{"formula": "AgSbS", "sg": "Pnma", "xc": "r2SCAN+rVV10", "formation enthalpy [eV/atom]": -0.10}